PtMg3Ca in P21/m by r²SCAN → unscreened intraband plasma energy 4.84 eV, minimum unscreened ħω_p over polarizations 4.18 eV, lowest volume plasmon energy Ep 8.90 eV, plasmonic FOM (−Re ε/Im ε) at 633 nm 1.4, solar absorptance αs (opaque) 24 %, light transmittance τv of a 10 nm layer 38 %
Rh2YB2 in I4/mmm by r²SCAN → unscreened intraband plasma energy 5.04 eV, minimum unscreened ħω_p over polarizations 4.51 eV, lowest volume plasmon energy Ep 14.46 eV, solar absorptance αs (opaque) 47 %, light transmittance τv of a 10 nm layer 31 %, spectral width of the hyperbolic regime 0.00 eV
SnBi3 in R-3m by r²SCAN+rVV10 → unscreened intraband plasma energy 4.59 eV, minimum unscreened ħω_p over polarizations 4.28 eV, lowest volume plasmon energy Ep 13.89 eV, plasmonic FOM (−Re ε/Im ε) at 633 nm 1.0, solar absorptance αs (opaque) 21 %, light transmittance τv of a 10 nm layer 13 %
AgPt2PdSc4 in R-3m by r²SCAN → unscreened intraband plasma energy 5.04 eV, minimum unscreened ħω_p over polarizations 4.82 eV, lowest volume plasmon energy Ep 11.46 eV, plasmonic FOM (−Re ε/Im ε) at 633 nm 0.59, solar absorptance αs (opaque) 39 %, light transmittance τv of a 10 nm layer 56 %